{"formula": "Bi₂O₂S", "sg": "Pnnm", "xc": "r2SCAN", "rms displacement at 298 K (S, a) [Å]": 0.141, "rms displacement at 298 K (S, b) [Å]": 0.158, "rms displacement at 298 K (S, c) [Å]": 0.117}
{"formula": "Mn₂Ti₃O₈", "sg": "C2/m", "xc": "r2SCAN+U", "rms displacement at 298 K (O, a) [Å]": 0.082, "rms displacement at 298 K (O, b) [Å]": 0.078, "rms displacement at 298 K (O, c) [Å]": 0.079}